Simulation summary

When an oxygen–tin divacancy in rutile tin dioxide (charge -1, spin 1/2, about C1 symmetry, nucleus: Sn with 6 O at 1.97 to 2.10 Å, 5.04 Å from the atom with the most spin) is calculated with PBEsol on HSE06 geometries (remark: the isotropic part lacks core polarization), the isotropic ¹¹⁹Sn hyperfine coupling a is 56.2 MHz and the axial ¹¹⁹Sn hyperfine coupling b (A∥ = a + 2b) is -0.72 MHz.